Q: What does SCAN+rVV10 give for In substituting for Mo in TaWMo2Se8 (Imm2) (1 in 4)?
A: The N(E) within ~0.4 eV of EF is 0.533 states/eV per atom.

Q: What does PBEsol give for an ultrathin sheet of ZrSHBr (remark: doubtful)?
A: The ionization potential is 6.67 eV.

Task: estimate the PBEsol result for a neutral Ni vacancy (V_Ni) (next to 8 Cu and 4 Ni) in Ni3Cu4 (I4/mmm, #139) (35 atoms per supercell).
Answer: N(E) within ~0.4 eV of EF 0.901 states/eV per atom, spin polarization P close to the Fermi level -28.38 %, total magnetization of the cell 4.457 Bohr magnetons and largest atomic spin magnetic moment 0.426 Bohr magnetons

Q: What does r2SCAN give for a Ta-on-Nb substitution (Ta_Nb) in Zr4NbZn3 (P4/mmm, #123) (1 out of 4)?
A: The N(E) within ~0.4 eV of EF is 0.826 states/eV per atom.